Computed values

With rev-vdW-DF2, we obtain for C6H6 adsorbed on Mo(321) (remark: this method missed its lab check) an adsorption energy (negative if bound) of -2.47 eV and a formation energy (against CH4(g) and H2(g)) of 3.89 eV.
With LAK, we obtain for delta-YH2 (Fm-3m) (r2SCAN structure) a mean Fermi velocity of 7.09 ×10⁵ m/s.
Calculations on the reaction N-H* + Ru(EtCp)2 → N-Ru(EtCp)* + EtCpH (Ru(EtCp)2 = bis(ethylcyclopentadienyl)ruthenium) at a full inhibitor layer of methanesulfonic acid (bound by MeSO3H + NH2* → CH3SO3* + NH3; 3.4 per nm²), less one molecule per cell, on amorphous Si3N4 with 4.3 NH2 and 4.3 NH per nm² (1.16 nm² cell) with rev-vdW-DF2//r²SCAN+rVV10 (remark: not checked against measurements; its edge-sharing tetrahedra may be unusually reactive; one patch of a glass that a learned potential made; the separated products may be too high; the slab has a lower form) yield a reaction energy (from the separated reactants to the separated products) of 2.37 eV.
Calculations on a Sn dopant on an Al site in zinc-blende AlP (+1 charge state, 1 × 10²⁰ defects per cm³, excluding phonon scattering by free carriers) with HSE06 (partly with r²SCAN force constants) + T-matrix and Boltzmann transport (remark: the same calculation in r2SCAN missed its lab check on dopants that give free carriers; the defect's scattering is probably a little low) yield a lattice thermal conductivity at 200 K of 63.8 W/(m K), a lattice thermal conductivity at 400 K of 37.0 W/(m K) and a lattice thermal conductivity at 600 K of 26.3 W/(m K).
Calculations on the gas-phase ion-pair formation e⁻ + Al(C5Me5)Me → AlMe⁺ + C5Me5⁻ + e⁻ with ωB97M-V//ωB97X-D3(BJ) (remark: not checked against measurements) yield a thermochemical threshold energy at 0 K of 8.25 eV.
With harmonic transition-state theory on optB88-vdW//rev-vdW-DF2, we obtain for the H-transfer step from adsorbed CH₃N(CH₃)CH₂C(CH₃)(O)O to the Cu(111) surface, CH₃N(CH₃)CH₂C(CH₃)(O)O* → CH₃N(CH₂)CH₂C(CH₃)(O)O* + H* (remark: the same calculation in rev-vdW-DF2 missed its lab check on barriers) a log10 of the forward rate constant in s⁻¹ (200 °C) of 5.1, a log10 of the forward rate constant in s⁻¹ (300 °C) of 6.6, a log10 of the forward rate constant in s⁻¹ (400 °C) of 7.7 and a log10 of the backward rate constant in s⁻¹ (300 °C, per site at unit coverages) of 11.0.
With LDA on r²SCAN+rVV10 geometries, we obtain for a free-standing (111) film of 5 cation layers cut from monoclinic (P21/c) HfO2 (1×2 cell, bare) (remark: not checked against measurements) a surface energy (mean of both faces) of 1.64 J/m2, an energy relative to the bulk monoclinic (P21/c) phase of 498.7 meV per cation and a magnitude of the difference between its faces' vacuum levels of 0.00 eV.
Calculations on chromium-doped ZrO₂, monoclinic P21/c polymorph, 6.25% cation-site substitution, 1.56% of O sites vacant as compensation (unstressed, disorder represented by a single Zr₃₀Cr₂O₆₃ quasirandom cell) with HSE06 on r²SCAN+rVV10 geometries (remark: not checked against measurements) yield a highest filled level relative to the polar Pca21 phase's (aligned at the anions) of 0.12 eV and a lowest empty level relative to the polar Pca21 phase's (aligned at the anions) of -0.27 eV.
With BEEF-vdW on rev-vdW-DF2 geometries, we obtain for an ordered monolayer of the sulfonic acid C4H10O3S (R-SO3H → RSO3* + H*, R = butyl, H* on a surface anion) on clean (0001) facet of α-phase Al₂O₃ (2.56 × 10¹⁴ molecules/cm², 1 per cell) (remark: not checked against measurements) a reaction energy per molecule (from the uncoated surface and the gas, negative if favourable) of -2.75 eV.
Calculations on one adsorbed silver atom on a dimerized Si(100)-(2×1) surface whose dimer atoms each carry a single chlorine atom with transition-state theory on rev-vdW-DF2 with r²SCAN+rVV10's prefactor (remark: the same calculation in r2SCAN+rVV10 missed its lab check on barriers) yield a rate per path of hopping in the easiest direction (25 °C) of 2.1e+09 s⁻¹, a rate per path of hopping in the easiest direction (100 °C) of 7.1e+09 s⁻¹ and a rate per path of hopping in the easiest direction (250 °C) of 2.9e+10 s⁻¹.
Calculations on the reaction Ir(acac)(CO)2* → Ir(CH3C(O)CC(CH3)O)(CO)2* + H* on Ir(111) (acac: acetylacetonate) with harmonic transition-state theory on r²SCAN+rVV10//rev-vdW-DF2 (remark: the same calculation in rev-vdW-DF2 missed its lab check on barriers) yield a log10 of the forward rate constant in s⁻¹ (200 °C) of 3.3, a log10 of the forward rate constant in s⁻¹ (300 °C) of 4.9, a log10 of the forward rate constant in s⁻¹ (400 °C) of 6.0, a log10 of the backward rate constant in s⁻¹ (300 °C, per site at unit coverages) of 1.9 and a log10 of the reaction probability per collision from the gas (300 °C) of 0.0.
Calculations on an unsupported (100) film with a thickness of 0.73 nm, made of cubic AlPt (P2₁3, no. 198) (6 layers of atoms, each face ending in aluminum and platinum, cut 0.92 Å above the Al/Pt layer beneath) with PBEsol on rescaled r²SCAN geometries yield a density of states at the Fermi level of 0.355 states/(eV atom).
With PBE0-D3(BJ), we obtain for the gas-phase reaction Ir(EtCp)(chd) → Ir(CH3)(chd) + cyclo[C(CH2)CHCHCHCH] (chd: 1,3-cyclohexadiene) (remark: the same calculation in ωB97M-V missed its lab check on main-group barriers; the saddle lies below the separated products) an activation enthalpy at 298 K (one step) of 324.1 kJ/mol and an activation entropy at 298 K and 1 bar (one step) of -14 J/(mol K).
Calculations on wurtzite AlN co-doped with Mg (8.33% of cation sites) and Hf (8.33% of cation sites) ((0001) film, 0% biaxial strain, one Al₄₀Mg₄Hf₄N₄₈ SQS) with GGA-PBEsol (remark: not checked against measurements) yield a longitudinal sound speed along c at open circuit of 8.85 km/s.
Calculations on a free pair of neutral silicon and bismuth atoms (unrestricted formalism, lowest electronic state obtained) with scalar-relativistic r²SCAN yield a net number of unpaired spins (2 Å apart) of 1 and a net number of unpaired spins (2.2 Å apart) of 1.
With r²SCAN+rVV10//rev-vdW-DF2, we obtain for the surface step Ni(CH₂CHCH₂)(ads) → Ni(ads) + CH₂CHCH₂(ads) on NiAl(110) with mixed Al/Ni termination (remark: this method puts whole depositions too far uphill) a reaction energy (each species adsorbed separately) of 0.97 eV.
Calculations on Nb single atom + 2 V_Se2 (adjacent columns) in free-standing 1H-MoSe₂ monolayer (in its most strongly bound position) with r²SCAN+rVV10 yield a distance from the sheet's mid-plane of 0.20 Å, a Bader charge of Nb of 1.21 e, a Hirshfeld moment of Nb of 0.02 μB, a net spin moment of 1 μB, a shortest Nb-Mo distance of 2.48 Å and a shortest Nb-Se distance of 2.58 Å.
Calculations on WOCl₃(ads) → WCl₃(ads) + O(ads) on Si-terminated tetragonal WSi₂(112) with harmonic transition-state theory on rev-vdW-DF2 (remark: this method missed its lab check on barriers; the surface itself rearranges; the saddle has no imaginary mode on a rigid slab; further bonds break past the saddle) yield a log10 of the forward rate constant in s⁻¹ (200 °C) of 11.0, a log10 of the forward rate constant in s⁻¹ (300 °C) of 11.3, a log10 of the forward rate constant in s⁻¹ (400 °C) of 11.6 and a log10 of the backward rate constant in s⁻¹ (300 °C, per site at unit coverages) of 1.9.
Calculations on gaseous Ge(NMe2)3 with PBE0-D3(BJ) yield a Ge-N distance (centre to ligand) of 1.858 Å, an intrinsic atomic orbital charge on the central Ge of 0.80 e and a Bader charge on the central Ge of 1.46 e.
With B2GP-PLYP-D3(BJ)//ωB97X-D3(BJ), we obtain for the gas-phase dissociation FeF(CO)2 → Fe(CO)2 + F (remark: not checked against measurements; the double hybrid and the other functionals disagree; a ground state's spin is unsure; spin-contaminated) a bond dissociation energy at 0 K of 4.18 eV.
Calculations on the second transition state in the aqueous cleavage of the Si-N bond of Si(OH)3-NHSiH3 (a cluster model of silicon nitride) by F⁻ (no further explicit waters, etchant at 1 mol/L, associative path; at this point: Si-N breaks and H transfer) with B3LYP-D4/C-PCM yield a Si-N distance (bond to the leaving group) of 2.605 Å and a magnitude of the imaginary frequency of 191 cm-1.
Calculations on reacted F2 (split into 2 × F (on Si)) on Si₀.₅Ge₀.₅(100)(2×1) surface with one hydrogen atom bonded to each end of every dimer (0.82 nm⁻² coverage) with r²SCAN on r²SCAN+rVV10 geometries (remark: one random arrangement of the alloy; other products may be lower) yield a shift of the vacuum level by the adsorbate (relative to the adsorbate-free surface) of 0.20 eV.
With LAK on r²SCAN geometries, we obtain for a Ga atom (bonded to 4 O; 3.06 Å from the defect) at an O vacancy holding one H (charge -1; as H on metal; the missing O was bonded to 2 Ga and 2 Zn; nearest metals Zn at 1.3 Å, Zn at 1.6 Å, Ga at 2.3 Å, In at 2.8 Å and Ga at 3.2 Å) in amorphous InGaZnO4 (cooled at 3 K/ps) (remark: such values missed their lab check; a learned potential made the glass; it may ionize in a larger cell; metals trap two of the electrons, and in HSE06 such forms are almost never as stable as charge +1; the sign means little, as η is near 1) a quadrupole coupling C_Q of ⁷¹Ga of -6.5 MHz.
With PBE0-D3(BJ)//ωB97X-D3(BJ), we obtain for the gas-phase ion-pair formation e⁻ + Sn(OH)(OiPr) → Sn(OH)⁻ + OiPr⁺ (rearranged) + e⁻ (remark: not checked against measurements) a thermochemical threshold energy at 0 K of 8.19 eV.